actinium oxyfluoride (AcOF) in R-3m
functional: r2SCAN+rVV10
ρ_calc: 8.26 g/cm³
E_coh: 6.70 eV per atom
measured: AcOF (Fm-3m): density 8.28 g/cm³ (298 K)

monoclinic diarsenic triselenide
functional: r2SCAN
ρ_calc: 4.55 g/cm³
ΔE vs. competing phases: -27 meV per atom
E_coh: 2.81 eV per atom
measured: density 4.85 g/cm³ (monoclinic, single crystal, 293 K); As2Se3 (phase not stated): cohesive energy 2.93 eV per atom (heats of formation)

Lu2Ni3B6 in Cmmm
functional: PBE
ρ_calc: 8.74 g/cm³
ΔE vs. competing phases: -25 meV per atom
E_coh: 6.04 eV per atom
electronic density of states at the Fermi level N(EF): 0.43 per eV per atom

CrCsF2O in Cmcm
functional: r2SCAN+rVV10
ρ_calc: 4.61 g/cm³
ΔE vs. competing phases: 241 meV per atom
E_coh: 4.53 eV per atom

Ba4Al3Si5 in P-6m2
functional: r2SCAN
ρ_calc: 3.94 g/cm³
ΔE vs. competing phases: 9 meV per atom
E_coh: 3.98 eV per atom
electronic density of states at the Fermi level N(EF): 0.40 per eV per atom

CoMnN3P in Cc
functional: r2SCAN+rVV10
ρ_calc: 5.04 g/cm³
ΔE vs. competing phases: -31 meV per atom
E_coh: 4.92 eV per atom

Sc2MgAl in Fm-3m
functional: r2SCAN
ρ_calc: 2.82 g/cm³
ΔE vs. competing phases: -18 meV per atom
E_coh: 3.64 eV per atom
electronic density of states at the Fermi level N(EF): 0.61 per eV per atom

AlGe2LuZn in P3m1
functional: r2SCAN
ρ_calc: 6.93 g/cm³
ΔE vs. competing phases: -37 meV per atom
E_coh: 3.88 eV per atom
electronic density of states at the Fermi level N(EF): 0.14 per eV per atom

AgBa4Cu2InO8 in I4/mmm
functional: r2SCAN
ρ_calc: 6.46 g/cm³
ΔE vs. competing phases: 57 meV per atom
E_coh: 4.67 eV per atom

C3MnS in C2/m
functional: r2SCAN
ρ_calc: 2.63 g/cm³
ΔE vs. competing phases: 56 meV per atom
E_coh: 6.20 eV per atom
electronic density of states at the Fermi level N(EF): 0.00 per eV per atom

Fe2SiTi in Fm-3m
functional: r2SCAN
ρ_calc: 6.93 g/cm³
ΔE vs. competing phases: -37 meV per atom
E_coh: 5.20 eV per atom

AgHgSBr in Pmc21
functional: r2SCAN+rVV10
ρ_calc: 6.62 g/cm³
ΔE vs. competing phases: 9 meV per atom
E_coh: 2.47 eV per atom
measured: AgHgSBr (orthorhombic): density 6.59 g/cm³ (X-ray density)

Br6In2Ti in P-3
functional: r2SCAN+rVV10
ρ_calc: 4.64 g/cm³
E_coh: 3.19 eV per atom

As2CsMn2Na in P4/nmm
functional: r2SCAN+rVV10
ρ_calc: 4.45 g/cm³
ΔE vs. competing phases: 53 meV per atom
E_coh: 3.12 eV per atom
electronic density of states at the Fermi level N(EF): 0.19 per eV per atom

Cl4CrCuF in C2/c
functional: r2SCAN+U
ρ_calc: 2.88 g/cm³
ΔE vs. competing phases: 34 meV per atom

MnPtAl in P63/mmc
functional: PBE
ρ_calc: 10.40 g/cm³
ΔE vs. competing phases: 68 meV per atom
E_coh: 4.92 eV per atom
electronic density of states at the Fermi level N(EF): 0.56 per eV per atom

CsGa3 in I-4m2
functional: PBE
ρ_calc: 5.21 g/cm³
ΔE vs. competing phases: -28 meV per atom
E_coh: 2.31 eV per atom
electronic density of states at the Fermi level N(EF): 0.01 per eV per atom

Ca2SeTe in R-3m
functional: r2SCAN
ρ_calc: 4.08 g/cm³
ΔE vs. competing phases: 21 meV per atom
E_coh: 4.34 eV per atom

Ra3Ag2O4Br2 in I4/mmm
functional: rev-vdW-DF2
ρ_calc: 7.76 g/cm³
ΔE vs. competing phases: -26 meV per atom
electronic density of states at the Fermi level N(EF): 0.13 per eV per atom

Y2Co12Ni5 in Cm
functional: PBEsol
ρ_calc: 8.51 g/cm³
electronic density of states at the Fermi level N(EF): 0.98 per eV per atom

Cu2NaO4Y in P4/mmm
functional: r2SCAN
ρ_calc: 5.47 g/cm³
ΔE vs. competing phases: 21 meV per atom
E_coh: 4.93 eV per atom

BInMg2O5 in Cmc21
functional: r2SCAN
ρ_calc: 4.57 g/cm³
ΔE vs. competing phases: 62 meV per atom
E_coh: 5.46 eV per atom

ScMgB in P-3m1
functional: r2SCAN
ρ_calc: 2.66 g/cm³
E_coh: 4.42 eV per atom
electronic density of states at the Fermi level N(EF): 0.673 per eV per atom

Br4I3SbTi in P63mc
functional: r2SCAN+D4
ρ_calc: 3.90 g/cm³
ΔE vs. competing phases: 26 meV per atom